{"formula": "restructured C54 TiSi2(001) with 11.5 I nm⁻² adsorbed on the initially bare surface", "case": "reaction I(g) → I(surface), 1.57 nm² cell", "xc": "rev-vdW-DF2//r²SCAN+rVV10", "remark": "not checked against measurements; a rebuilt layer, which a real surface needn't reach", "mean reaction energy between zero coverage and this coverage [eV]": -2.32}
{"formula": "a bilayer of SnSSe (S-Sn-Se from the bottom) on GaSe in AbbA AcB stacking", "case": "sites lettered from the bottom, anions in capitals, strained to a common lattice", "xc": "rev-vdW-DF2", "remark": "not checked against measurements; sensitive to the choice of valence shells", "stacking energy relative to AbbA BaC [meV per unit cell]": 76.63, "perpendicular distance between facing atomic planes of neighbouring layers [Å]": 3.758}
{"formula": "Cl-for-NH2 exchanged GaN(10-10) at 4.1 per nm², with one NH2 on each top Ga and one H on each top N before the exchange", "case": "removal of one surface atom as GaCl3(g), 0.99 nm² cell", "xc": "RPBE//r²SCAN+rVV10", "remark": "not checked against measurements; an upper bound", "energy required for removal at the least strongly held site found, any ligands being taken from the surface [eV]": 7.08}
{"formula": "cubic zinc-blende AlN with 25% of the cations substituted by Sr and 25% by Sn", "case": "stress-free, one quasi-random Al24Sr12Sn12N48 cell", "xc": "r²SCAN+rVV10", "average volume per cation [Å³]": 27.44}